With hybrid DFT (HSE06), we obtain for a (101)-oriented slab of Fe4CoSi (thickness ≈ 11 Å, indices referred to the ordered cell, Ni substituted for the outermost Fe) a magnetic moment per atom of 1.76 μ_B/atom.